cubic NNb in Fm$\bar{3}$m, No. 225, tensile loading in the [111] direction, uniaxial stress state; DFT (r2SCAN) (remark: in r2SCAN the structure is unstable, or nearly so, even before it's strained); bond distance r_Nb–N (bond with the largest elongation, ε$_{tensile}$ = 12.5%): 2.237 angstrom; bond distance r_Nb–N (bond with the largest elongation, ε$_{tensile}$ = 15%): 2.247 angstrom; bond distance r_Nb–N (bond with the largest elongation, ε$_{tensile}$ = 17.5%): 2.260 angstrom; bond distance r_Nb–N (bond with the largest elongation, ε$_{tensile}$ = 20%): 2.274 angstrom; bond distance r_Nb–N (bond with the largest elongation, ε$_{tensile}$ = 22.5%): 2.290 angstrom; bond distance r_Nb–N (bond with the largest elongation, ε$_{tensile}$ = 25%): 2.307 angstrom